Calculated properties

[DFT (PBE)] K2PdCl6 [P4/mnc]: net magnetic moment μ = 0.0 μB per atom
[r2SCAN meta-GGA] RbPF6 [Pa-3]: net magnetic moment μ = 0.0 μB per atom